r²SCAN+rVV10//rev-vdW-DF2 gives adsorbed CCHCHC on Si-terminated NbSi2(10-12) (remark: the same calculation in rev-vdW-DF2 missed its lab check) a formation energy ΔEf with respect to gaseous CH4 and H2 of 4.71 eV. RPBE//rev-vdW-DF2 gives SiHF/MoSi2(110) (tetragonal phase, Mo/Si-terminated) (remark: the same calculation in rev-vdW-DF2 missed its lab check) a ΔE_form with HF, SiH4 and H2 gases as the energy reference of -1.51 eV. RPBE//rev-vdW-DF2 predicts that Ru(10-15) with adsorbed CH3C(O)2CHC(CH2)O (remark: the same calculation in rev-vdW-DF2 missed its lab check) has a ΔE_form with CH4, H2O and H2 gases as the energy reference of 6.29 eV. r2SCAN predicts that an interstitial H2O (molecular or as 2 OH) in amorphous InGaZnO4 quenched at 3 K/ps (mean over sites beside voids, Fermi level at the conduction band minimum, against water vapour) (remark: a learned potential made the glass; not checked against measurements, and a related check on crystals missed; without dispersion) has a formation energy (charge 0, as two hydroxyls) of -1.18 eV and a formation energy (charge 0, as a whole molecule) of -0.57 eV. HSE06 predicts that the F_O defect in a-In-Ga-Zn-O with a cation ratio of In:Ga:Zn = 2:1:1 (at an O site originally bonded to Ga at 1.86 Å, Ga at 1.90 Å, In at 2.05 Å, Fermi level at the conduction band minimum, against ½F2 and ½O2) (remark: a learned potential made the glass; not checked against measurements; one site in one model) has a defect formation energy, q = +1 of -0.96 eV. r²SCAN+rVV10//rev-vdW-DF2 predicts that Ir(111) with adsorbed CHCCCH2CHC (remark: the same calculation in rev-vdW-DF2 missed its lab check) has a formation energy ΔEf with respect to gaseous CH4 and H2 of 6.13 eV. r²SCAN+rVV10//rev-vdW-DF2 predicts that adsorbed BOC(CH3)(CHC(CH3)(O)) on Rh(111) (remark: the same calculation in rev-vdW-DF2 missed its lab check; the slab's lower magnetic state isn't used) has a formation energy with BH3(g), H2O(g), CH4(g) and H2(g) as reference species of 2.04 eV. optB88-vdW//rev-vdW-DF2 predicts that MoCp(CO)(NO) adsorbed on Mo(110) precovered with 11.4 O per nm² (1.75 nm² cell) (remark: the same calculation in rev-vdW-DF2 missed its lab check on clean surfaces; the layer rearranges into a higher form than its reference, and a lower one may exist; the layer has a lower arrangement that the search missed) has a formation energy referenced to solid Mo and gas-phase CH4, H2O, NH3 and H2 of 6.37 eV and an adsorption energy penalty vs. the clean surface (positive = weaker binding) of 1.71 eV. RPBE//rev-vdW-DF2 predicts that adsorbed cyclo[CH2CH2CH2CH2CH] on the Si-terminated TaSi2(10-12) surface (remark: the same calculation in rev-vdW-DF2 missed its lab check) has a formation energy ΔEf with respect to gaseous CH4 and H2 of 4.69 eV. r2SCAN predicts that amorphous indium zinc oxide (In:Zn = 2:1 in atomic ratio) with interstitial fluorine (at a site where it rests at charge -1 as a fluoride ion, with F bonded to Zn at 2.01 Å, Zn at 2.08 Å, Zn at 2.29 Å, Fermi level at the conduction band minimum, against ½F2) (remark: a learned potential made the glass; not checked against measurements; one site in one model) has a defect formation energy, q = -1 of -2.74 eV. rev-vdW-DF2 predicts that Ru(CH3C(O)CC(CH3)O) adsorbed on Al-terminated RuAl(100) (remark: this method missed its lab check) has a formation energy relative to Ru(s), CH4(g), H2O(g) and H2(g) of 4.91 eV. optB88-vdW//rev-vdW-DF2 gives CH3CC adsorbed on Ti5Si3(0001) exposing both Si and Ti atoms (remark: the same calculation in rev-vdW-DF2 missed its lab check; its magnetic state may differ from rev-vdW-DF2's; the program warned about an electronic state) a formation energy ΔEf with respect to gaseous CH4 and H2 of 1.39 eV. rev-vdW-DF2 gives Ti(CH3)Cp adsorbed on Al-terminated Al3Ti(110) (remark: this method missed its lab check) a reaction energy of formation from solid titanium, gaseous CH4 and gaseous H2 of 4.61 eV. optB88-vdW//rev-vdW-DF2 gives Al(N(CH3)3) adsorbed on Al/Co-terminated CoAl(110) (remark: the same calculation in rev-vdW-DF2 missed its lab check) a formation energy relative to Al(s), CH4(g), NH3(g) and H2(g) of 0.52 eV. optB88-vdW//rev-vdW-DF2 gives CHCCH adsorbed on Cu(111) (remark: the same calculation in rev-vdW-DF2 missed its lab check) a formation energy ΔEf with respect to gaseous CH4 and H2 of 5.24 eV. DD-PBE0 predicts that N on O's site in amorphous In-Ga-Zn oxide (In:Ga:Zn = 5:1:6) (at an O site originally bonded to Zn at 1.97 Å, In at 2.05 Å, In at 2.12 Å, Zn at 2.33 Å, Fermi level at the conduction band minimum, against ½N2 and ½O2) (remark: a learned potential made the glass; not checked against measurements, and a related check on crystals missed; a single hole may be bound too weakly; one site in one model) has a defect formation energy, q = 0 of 4.59 eV. optB88-vdW//rev-vdW-DF2 gives SiH2I on Si-terminated RhSi(011) in the MnP structure, indexed with b < a < c (remark: the same calculation in rev-vdW-DF2 missed its lab check) a ΔE_form with SiH4, HI and H2 gases as the energy reference of -2.23 eV. rev-vdW-DF2 gives atomic H adsorbed on Al/Sc-terminated Al3Sc(111) precovered with 10.3 H per nm² (1.16 nm² cell) (remark: this method missed its lab check on clean surfaces) a formation energy with H2(g) as the reference state of -0.10 eV and an adsorption energy penalty vs. the clean surface (positive = weaker binding) of 0.33 eV. RPBE//rev-vdW-DF2 predicts that Cp adsorbed on Mo/N-terminated β-Mo2N(001) (remark: the same calculation in rev-vdW-DF2 missed its lab check) has a formation energy ΔEf with respect to gaseous CH4 and H2 of 5.86 eV. rev-vdW-DF2 predicts that the surface ring cyclo[CH(SiH2)CHCHCHCH] on Si-terminated IrSi(011) (in the setting with b < a < c) (remark: this method missed its lab check) has a ΔE_form with SiH4, CH4 and H2 gases as the energy reference of 3.23 eV. HSE06 predicts that oxygen vacancy near the a-HfO2/a-InGa3Zn2O8 interface (1.4 Å into the amorphous InGa3Zn2O8 from interface 1, at a site bonded to 2 Ga + 1 Hf, Fermi level at the VBM of amorphous InGa3Zn2O8, against O2 molecules) (remark: one site in one model; includes a wider rearrangement of the stack; not checked against measurements) has a formation energy (q = +1) of 0.44 eV. optB88-vdW//rev-vdW-DF2 predicts that CH2CH* on the Ni-terminated δ-Ni2Si(100) surface (axes b < a < c) (remark: the same calculation in rev-vdW-DF2 missed its lab check) has a formation energy ΔEf with respect to gaseous CH4 and H2 of 1.77 eV. rev-vdW-DF2 predicts that adsorbed CH3N(CH3)CH2CHN(CH2)CH2 on Si-terminated NiSi2(111) (remark: this method missed its lab check) has a ΔE_form with CH4, NH3 and H2 gases as the energy reference of 5.20 eV. HSE06 gives C on Si's site near the interface of nitrided SiO2 on 4H-SiC(11-20) (2.3 Å into the 4H-SiC from interface 2, at a site bonded to 3 C + 1 N, Fermi level at the VBM of 4H-SiC, against graphite and Si) (remark: one site in one model; not checked against measurements) a formation energy (q = +1) of 4.92 eV, a formation energy (q = 0) of 4.58 eV, a formation energy (q = -1) of 7.87 eV and a formation energy (q = -2) of 11.20 eV.